Computed values

We ran PBE0 on AlVO4 [F-43m] and found that its calculated least direct gap is 6.08 eV and its density is 1.90 g/cm³.

When VWO$_6$H [P1] is calculated with HSE, the calculated least direct gap is 3.39 eV and the calculated band gap with spin-orbit coupling is 3.39 eV.

We ran r²SCAN on AcBiSb2O8 [C2] and found that its largest coupling of a longitudinal thickness vibration is 10.0 %, its largest longitudinal piezoelectric strain coefficient is 21.4 pC/N, its largest longitudinal piezoelectric stress coefficient is 1.66 C/m², its largest transverse coefficient e31,f of a clamped film is 2.00 C/m², its largest longitudinal piezoelectric voltage coefficient is 100.8 mV m/N and its largest harvesting figure e31,f²/ε is 17.3 GPa.

We ran r2SCAN+rVV10 with independent particles and HSE06's gap, at long wavelengths on LiBaBS3 [P21/c] and found that its long-wave birefringence by independent particles is 0.218 and its long-wave refractive index by independent particles is 2.15.

We ran GGA-PBE on MgSbAsO$_6$ [P312] and found that its electron mass in the lightest direction is 0.31 mₑ, its electron mass in the heaviest direction is 0.39 mₑ, its density-of-states mass of the electrons is 0.32 mₑ, its electrons' distance to the next band at their edge is 2.68 eV, its electrons' least distance to the next band, among the states near their edge is 2.58 eV and its hole mass in the lightest direction is 1.90 mₑ.

When MgLi$_2$SiS$_4$ [Pnma] is calculated with r²SCAN, the density is 1.78 g/cm³ and the cohesive energy is 3.90 eV/atom.

When Li4Zn3O5 [C2] is calculated with a calculation of effective masses (r2SCAN on HSE06's structure, without spin-orbit coupling), the hole mass in the lightest direction is 1.45 mₑ, the hole mass in the heaviest direction is 2.73 mₑ, the holes' distance to the next band at their edge is 0.08 eV, the electrons' least distance to the next band, among the states near their edge is 4.12 eV and the holes' least distance to the next band, among the states near their edge is 0.03 eV.

We ran HSE on PtCs$_2$C$_2$ [P$\bar{3}$m1] and found that its calculated band gap is 1.93 eV.

We ran r2SCAN+rVV10 on In$_3$Te$_4$Cl [Cm] and found that its lowest optical vibration at Γ is 25 cm⁻¹ and its highest vibration at Γ, with the longitudinal shift is 331 cm⁻¹.

We ran r2SCAN+rVV10 on NbTe$_4$ [P4/mcc] and found that its density is 6.81 g/cm³, its energy above competing phases is 18 meV/atom, its cohesive energy is 3.72 eV/atom and its states at Fermi level is 0.29 per eV per atom.

We ran linear response in r2SCAN on Al$_3$Sc [I4/mmm] and found that its electron-phonon coupling λ is 0.30.

We ran HSE on ReKP$_2$ [P6$_3$/mmc] and found that its calculated least direct gap is 1.26 eV.

We ran r2SCAN+rVV10 on cubic ZrOS and found that its density is 4.98 g/cm³, its energy above competing phases is -46 meV/atom and its cohesive energy is 6.81 eV/atom. Measurements on it find a density of 4.87 g/cm³ (cubic).

We ran r²SCAN on MgAlB [F-43m] and found that its plasmonic quality −ε1/ε2 at 250 nm is 0.80, its reflectance at 250 nm is 69 %, its transmittance of daylight through a film 10 nm thick is 55 % and its contrast of the reflectance between polarisations at 250 nm is 0 points.

When CaSr$_2$Ba [P4/mmm] is calculated with anisotropic Eliashberg theory in PBEsol, the superconducting temperature by anisotropic Eliashberg theory is 0.0 K.

We ran r²SCAN on TlLiO$_2$ [Pnma] and found that its net magnetic moment is 0.00 μB per atom.

We ran r²SCAN on Ir$_2$As [Fm$\bar{3}$m] and found that its volume is 15.7 Å³ per atom.

When Ca2P2Se6 [P21/c] is calculated with r²SCAN, the calculated Kane energy of the transition across the least direct gap is 0.23 eV.

We ran r²SCAN on K3ReH6 [Fm-3m] and found that its density is 3.30 g/cm³, its energy above competing phases is 160 meV/atom and its cohesive energy is 2.55 eV/atom.

When Cu$_2$BaAs$_2$ [I4/mmm] is calculated with r2SCAN, from the optical spectrum, the plasma energy of the free electrons is 4.32 eV.

When NiW$_3$B$_3$ [Cmcm] is calculated with r2SCAN+rVV10, the density is 14.93 g/cm³, the cohesive energy is 7.45 eV/atom and the states at Fermi level is 0.28 per eV per atom.

When ScCa$_2$P$_2$F [P$\bar{3}$m1] is calculated with r²SCAN (remark: without LO-TO splitting), the highest zone-center phonon frequency is 348 cm⁻¹.

We ran r²SCAN on In$_4$Pd$_4$Ca$_3$ [I$\bar{4}$3m] and found that its net magnetic moment is 0.00 μB per atom.

When Na3SrNiGe [P4/nmm] (wavelength: 633, thickness: 10) is calculated with GGA-PBEsol, the mean absorption of a small sphere in water from 400 to 700 nm is 67.1 μm² per μm³, the mean absorption of a small sphere in water from 700 to 1350 nm is 5.5 μm² per μm³ and the mean ε2 of the transitions between bands from 800 to 2500 nm is 26.7.